First-principles data

K$_{2}$TeI$_{2}$Cl$_{4}$ (I4/m) by r2SCAN+rVV10 → valence-band hole effective mass within the ab plane 1.3 mₑ, hole effective mass along [001] 0.98 mₑ
Ba$_{2}$CaBi$_{2}$ (P$\bar{3}$m1) by r2SCAN+rVV10 → C$_{11}$ 40.6 GPa, C$_{12}$ 27.5 GPa, C$_{13}$ 16.5 GPa, C$_{33}$ 46.1 GPa, C$_{44}$ 14.4 GPa, C$_{14}$ -6.0 GPa
rock salt ScS by DFT-r2SCAN → Bader partial charge averaged over Sc sites 1.63 e, Bader partial charge averaged over S sites -1.63 e
NaGdGeO4 (Pnma) by r2SCAN shifted to the HSE06 gap → photon energy hν at the 1 per micron onset of direct absorption 5.69 eV, calculated blueshift of the absorption onset from the bandgap 0.27 eV, photon energy hν at the 10 per micron onset of direct absorption 6.59 eV, direct absorption coefficient at 589 nm 0.00 per μm, limiting efficiency of a 0.5-micrometre-thick solar cell based on the direct absorption spectrum 0.0 %
Ba$_{2}$SrB$_{6}$O$_{12}$ (R$\bar{3}$c) by r2SCAN shifted to the HSE06 gap → index of refraction at 589 nm for light polarized perpendicular to the c-axis 1.67, index of refraction for c-polarized light (589 nm) 1.58
Sc2RhAu (P4/mmm) by DFT-r2SCAN → cell volume per atom 18 A^3/atom
Zr4PN3 (P63/mmc) by DFT-HSE06 → calculated bandgap energy 0.0 eV
SrMg$_{5}$In$_{7}$ (Imm2) by DFT-r2SCAN → cell volume per atom 25 A^3/atom
Mg$_{2}$(AsO$_{4}$)F (Cc) by DFT-HSE06 → calculated bandgap energy 6.0 eV
LaPt2GeSb (P21/m) by DFT-r2SCAN → occupation n_5p per Sb atom 3.4, centre of gravity of the occupied Sb 5p states with respect to the Fermi energy -4.09 eV
Sr2CeI6 (C2/m) by r2SCAN+rVV10 → Bader volume averaged over Sr sites 20.3 Å3, Bader volume averaged over Ce sites 25.9 Å3, Bader volume averaged over I sites 54.4 Å3
Sc6P2N (P21/c) by DFT-r2SCAN → real part ε$_{1}$ of the complex permittivity for 633 nm light 1.2, imaginary part of the relative permittivity at 633 nm 10